{"compound": "amorphous GeSe2", "system": "reaction Ge-Se + HBr → Ge-Br + H-Se of one molecule with one Ge-Se bond, at one 2.39 Å bond picked for a low transition state, with the attacked Ge bonded to 4 Se, and the leaving Se to 2 Ge at an angle of 103° to the bond", "method": "PBE0-D3(BJ) on r2SCAN+rVV10 geometries", "remark": "a learned potential made the glass", "theoretical HOMO–LUMO gap at Γ of the initial molecule-free cell [eV]": 2.58, "theoretical HOMO–LUMO gap of the reactant-complex cell at Γ [eV]": 2.59, "theoretical Eg (supercell, Γ, product state) [eV]": 2.62}
{"compound": "low-cristobalite SiO2(101) covered with OCH3 at an areal density of 4.9 nm⁻²", "system": "Hf atom (bonded to 4 Cl, and to 2 O of the surface) of intact adsorbed HfCl4, adsorbed at a surface density of 0.61 × 10¹⁴ per cm²", "method": "PBEsol ΔSCF on r2SCAN+rVV10 geometries", "remark": "its lab check passed, but had no case like this; its calibration, in a metal, may not carry over; less sure for a transition metal in a compound", "Hf 4f7/2 binding energy (referenced to the vacuum level of the adsorbate-free surface, calibrated to one measured line) [eV]": 21.59}
{"compound": "gallium vacancy in the vicinity of the interface between a pseudomorphic Al0.5Ga0.5N layer and GaN(0001)", "system": "GaN side of interface 1, the Ga-face (0001) of GaN facing Al0.5Ga0.5N, 6.2 Å in, 4 N neighbours", "method": "HSE06", "remark": "one site in one model; a metastable level; the defect moves or rebonds away from this site; a broken-symmetry spin state; this method missed its lab check; includes rebonding", "ET,vert(+2→+1) − EV(GaN) [eV]": 1.99, "E_rel (q: +2 → +1, after the vertical transition) [eV]": 1.04, "total mass-weighted displacement, +2/+1 [amu^½ Å]": 12.0}
{"compound": "hydroxylated monoclinic HfO2(-111), with 2.3 terminal OH and 2.3 bridging OH per nm²", "system": "surface Hf atom (bonded to 6 O and H; 1.7 Å below the adsorbate-free surface's top heavy atom; one of 2 alike) beside intact adsorbed SiH2(NMe2)2, coverage 0.76 per nm²", "method": "PBEsol ΔSCF on r2SCAN+rVV10 geometries", "remark": "its lab check passed, but had no case like this; its calibration, in a metal, may not carry over; a bond of the surface opens; less sure for a transition metal in a compound", "Hf 4f7/2 binding energy (referenced to the vacuum level of the adsorbate-free surface, calibrated to one measured line) [eV]": 20.95}
{"compound": "third transition state in the aqueous cleavage of the Hf-O bond of Hf(OH)3-OAl(OH)2(H2O) (a cluster model of doped or mixed HfO2) by H2O2 (keeping its O-O bond)", "system": "3 further explicit waters, etchant at 1 mol/L, a path on which the metal first binds the new group; at this point: 3 H transfers", "method": "ωB97M-V/SMD//B3LYP-D4", "Hf-O Wiberg bond order (bond to the leaving group)": 0.39, "intrinsic atomic orbital (IAO) charge on the Hf center [e]": 1.70, "IAO charge on the leaving O [e]": -0.86}
{"compound": "a Ge vacancy near the interface of Al2O3 on Ge(001)", "system": "3.3 Å into the Ge from interface 1, the upper (001) face of Ge against Al2O3, at a site bonded to 4 Ge, Fermi level at the VBM of Ge, against Ge", "method": "HISS", "remark": "one site in one model; the defect moves or rebonds away from this site; its rebonding leaves an atom further out short of a bond; a charge may be bound only by the small cell; not checked against measurements", "formation energy for a defect charge of -1 [eV]": 2.90}
{"compound": "ordered Hf0.5Zr0.5O2", "space_group": "Pc", "system": "(H_i + Sr_Hf) complex, polar orthorhombic phase, Hf and Zr in alternate (001) planes, charge 0, spin 1/2, about C1 symmetry, nucleus: H with 1 O at 0.97 Å, 1 Zr at 2.42 Å, 1 Hf at 2.43 Å and 1 Sr at 2.81 Å, part of the defect, 3.95 Å from the atom with the most spin", "method": "DD-PBE0 on HSE06 geometries", "remark": "this charge is never the stable one", "¹H Fermi contact coupling [MHz]": -0.04, "¹H anisotropic hyperfine constant b (A∥ = a + 2b) [MHz]": 0.92, "net spin within the atom's Voronoi cell [electrons]": 0.000}
{"compound": "a free-standing (0001) film of 4 cation layers cut from hexagonal (P-3m1) La2O3", "system": "indexed on a 3.9 × 3.9 × 6.1 Å cell, 2×2 cell, with 2 × (O added as a peroxide) on each face per 53 Å² cell", "method": "r2SCAN+rVV10", "remark": "the same calculation in HSE06 missed its lab check; the k-mesh can miss a band edge", "mean bulk-based ionization potential (IP) of the top and bottom surfaces [eV]": 5.51}
{"compound": "atomic oxygen adsorbed as a layer on Al-terminated NiAl(100)", "system": "slab area 1.0 × 10⁻¹⁴ cm² per cell", "method": "RPBE//rev-vdW-DF2", "remark": "not checked against measurements; the surface itself rearranges", "average formation energy per adsorbate at a coverage of 12.1 nm⁻², relative to gas-phase O2 [eV]": -3.98}
{"compound": "clean (111) surface of aluminum", "system": "band of the rock of CH3 bonded to N (the highest in wavenumber of 3 such; one mode per cell) at the reacting site before the step SiMe3* → SiMe2* + Me* (earlier: SiMe3(NMe2) dissociates at its bond to NMe2), computational cell 1.1 nm² in area", "method": "PBEsol", "remark": "such values missed their lab check in r2SCAN+rVV10", "harm. freq. [cm⁻¹]": 1174}
{"compound": "zircon-type ZrSiO4", "system": "Ni_i migration, path: the lowest for long-range travel along one line, charge +2", "method": "HSE06", "remark": "not checked against measurements", "migration energy [eV]": 0.74, "activation volume for migration (positive when the barrier increases with pressure) [Å^3]": 2.6}
{"compound": "θ-Al2O3", "space_group": "C2/m", "system": "vacancy of O next to a vacancy of O, charge +1, spin 1/2, on the O site with 3 Al at a mean 1.83 Å and the O site with 3 Al at a mean 1.79 Å, about C1 symmetry, nucleus: O with 3 Al at 1.76 to 1.84 Å, 3.47 Å from the atom with the most spin", "method": "HSE06", "remark": "this charge is never the stable one", "¹⁷O isotropic hyperfine coupling constant [MHz]": -15.7, "¹⁷O anisotropic hfi parameter (A∥ − a)/2 [MHz]": -2.54, "nuclear quadrupole coupling constant of ¹⁷O [MHz]": 4.24, "nuclear quadrupole coupling asymmetry η": 0.33, "net spin within the atom's Voronoi cell [electrons]": 0.024, "atomic s spin population ρs (PAW sphere) [electrons]": 0.002}
{"compound": "beta-Ga2O3", "space_group": "C2/m", "system": "C on O's site next to S on O's site, charge 0, on the O site with 3 Ga at 1.84 to 1.94 Å, atom: C with 1 S at 1.78 Å and 3 Ga at 1.93 to 1.98 Å, part of the defect", "method": "HSE06 ΔSCF on r2SCAN geometries", "remark": "such values missed their lab check", "C 1s XPS chemical shift vs. interstitial C (q = +4) [eV]": -9.44}
{"compound": "short-circuited W(110)/Hf0.5Zr0.5O2(001)/W(110) capacitor with a polar Pca2_1 film", "system": "8 cation planes thick, ordered alloy, bcc W strained to fit the film, single domain, polarization counted from cubic fluorite, with Sn in place of all the outermost cations at its top interface, polarized away from the top interface", "method": "RPBE on r2SCAN+rVV10 geometries", "remark": "not checked against measurements; an interface reacted", "top-contact Schottky barrier for electrons minus that of the stoichiometric contact [eV]": 0.76}
{"compound": "clean GaN(10-10)", "system": "As atom (bonded to 3 H, and to Ga of the surface) of intact adsorbed AsH3, adsorbed at a surface density of 1.01 × 10¹⁴ per cm²", "method": "HSE06 ΔSCF on r2SCAN+rVV10 geometries", "remark": "not checked against measurements", "XPS chemical shift of As 3d5/2 vs. As bonded to 3 H in AsH3(g) [eV]": -0.34}
{"compound": "bixbyite scandium(III) oxide", "system": "(V_Sc + Zr_Sc) complex, defect charge -2, sites: Sc (6 × O at 2.12 Å) and Sc (6 × O at 2.08–2.16 Å)", "method": "r2SCAN", "remark": "such values missed their lab check", "O 1s initial-state CLS (binding-energy scale, perfect-crystal reference) of one atom at a distance of 3.1 Å from the defect centre [eV]": -0.20, "O 1s initial-state CLS (binding-energy scale, perfect-crystal reference) of one atom at a distance of 3.6 Å from the defect centre [eV]": -0.13, "O 1s initial-state CLS (binding-energy scale, perfect-crystal reference) of one atom at a distance of 3.7 Å from the defect centre [eV]": -1.14, "O 1s initial-state CLS (binding-energy scale, perfect-crystal reference) of one atom at a distance of 3.8 Å from the defect centre [eV]": -1.14}